First-principles data

* Li2MnBr2Cl2 (Cmmm), 1:1 superlattice: HISS largest spin moment on one atom 4.631 μB
* CoF2 (P42/mnm): r²SCAN density 4.652 g/cm³, mean distance to the nearest neighbour 1.999 Å, lattice constant a 4.648 Å, lattice constant c 3.202 Å, mean distance from Co to its 6 nearest neighbours 2.036 Å [expt.: density = 4.592 g/cm³ (rutile, 298 K, X-ray density), a = 4.695, c = 3.18 Å (rutile)]
* V2Cu2AlIn (P4mm), 1 + 1 superlattice: rSCAN density of states within about 0.4 eV of the Fermi level 0.537 states/eV per atom
* Ir3NiAu (P2/c), 2 + 2 superlattice: r²SCAN theoretical band gap 0.00 eV
* TaVCo2Ni2Si6 (Pm), 2:2 superlattice: r²SCAN volume 13.4 Å³/atom
* Al2SeSCl2 (Pm): r2SCAN+D3(BJ) onset of strong absorption (10 per μm) 5.022 eV, reflectance at 589 nm 12.19 %, refractive index at 589 nm 2.072, extinction coefficient at 589 nm 0.000, refractive index at 193 nm 2.757, extinction coefficient at 193 nm 1.616
* VPt4 (I4/m): PET-OMat-S (machine-learned potential) formation energy -0.38 eV/atom
* Zr4Ag (I4/mmm): r²SCAN lattice constant a 3.200 Å, lattice constant c 21.43 Å, density 7.155 g/cm³, mean distance to the nearest neighbour 3.081 Å, mean distance from Zr to its 12 nearest neighbours 3.161 Å
* InGaV2O8 (P2), 1:1 superlattice: BEEF-vdW formation energy -2.03 eV/atom
* CaGeN (P4/nmm): MACE-MPA-0 (machine-learned potential) bulk modulus 80 GPa
* FeCoPd3 (R3m): PBEsol volume 13.3 Å³/atom
* SiGeS4 (P-3m1), 2:2 superlattice: TM (remark: doubtful: it includes the strain energy of another functional's geometry) formation energy -0.53 eV/atom
* TlRbLi2TeSe (P4mm), 1:1 superlattice: r2SCAN-L electron effective mass 0.52 m_e
* V2FeRu (Pmma), 4:4 superlattice: r²SCAN (remark: doubtful: it includes the strain energy of another functional's geometry) formation energy -0.16 eV/atom
* Ti2Cu3Ag3 (P21/m), 2 + 2 superlattice: r²SCAN mean distance from Cu to its 12 nearest neighbours 2.717 Å, mean distance from Ag to its 12 nearest neighbours 2.807 Å
* Sc2SeSF2 (Pmm2), 3:3 superlattice: PBEsol hole mass (harmonic mean over directions) 0.481 m_e
* TaAs (I4_1md): PBEsol volume 17.1 Å³/atom
* WPt2Pd2 (C2/m): EAM (force field) shear modulus (Hill average) 39.36 GPa, Young's modulus (Hill average) 111.5 GPa, Poisson's ratio (Hill average) 0.416, longitudinal speed of sound in a polycrystal 4.036 km/s, transverse speed of sound in a polycrystal 1.530 km/s, elastic Debye temperature 207.1 K
* ScGa2 (P6/mmm): r²SCAN formation energy -0.62 eV/atom
* Hf3Ti3Au2 (Pmmm), 1:1 superlattice: MGGAC density of states within about 0.4 eV of the Fermi level 0.861 states/eV per atom
* HfZrTi2N4 (P2/m): r²SCAN mean distance from Ti to its 6 nearest neighbours 2.173 Å
* Cs2Cu2SSe (Amm2): r²SCAN (remark: doubtful) hole mass (harmonic mean over directions) 0.604 m_e
* NbNiPt (Pmmm), 1 + 1 superlattice: SevenNet-0 (machine-learned potential) volume 14.6 Å³/atom
* PdAg4 (Immm): PBEsol density of states within about 0.4 eV of the Fermi level 0.314 states/eV per atom